Computed values

Ti2Mo2C3N (Cmmm); GGA-PBEsol; resistivity at 300 K: 29 μΩ cm
Cs2NiF5 (P4/mmm, No. 123), -3.6% uniaxial strain along [001], other dimensions held; PET-OMat-S (machine-learned potential); highest zone-centre vibration of the computed cell: 542.9 cm⁻¹
Sn3As2SeS5 (P1, No. 1), +0.5% biaxial strain in the (010) plane; PET-OMAD-S (machine-learned potential) (remark: without LO-TO splitting); top optical phonon: 341 cm⁻¹
NiCN2 (nickel cyanamide) (P-6m2, No. 187), at 16 GPa; HSE06; largest spin moment on one atom: 1.496 μB
BiSbV2O8 (P2, No. 3); AK13 (remark: doubtful); hole mass (harmonic mean over directions): 1.725 m_e
CsKBe2Br6 (Cm, No. 8), +1.5% biaxial strain in the (100) plane; r²SCAN; longest distance from Br to its first shell of neighbours: 2.305 Å; strain normal to the (100) plane: -0.779 %
ZnHfF6 (R-3, No. 148); r2SCAN+D3(BJ); volume: 14 Å³ per atom
NbMoN (P4/nmm, No. 129), -2% biaxial strain in the (001) plane; r2SCAN+rVV10; density of states within about 0.2 eV of the Fermi level: 0.261 states/eV per atom; energy relative to the unstrained cell: 22.23 meV/atom; mean in-plane stress, positive in tension: -14.66 GPa
InGaTe2 (P3m1, No. 156), -2.4% biaxial strain in the (0001) plane; HSE06+D3(BJ); volume: 30 Å³ per atom
GeTi3C3Sn (Amm2, No. 38); HSE06; energy of formation: 0.2 eV per atom
CaZnGa2 (R-3m, No. 166); HSE06; volume: 22 Å³ per atom
Al3P2As (Imm2), +0.8% biaxial strain in the (001) plane; r²SCAN; longest distance from Al to its first shell of neighbours: 2.459 Å; strain normal to the (001) plane: -0.782 %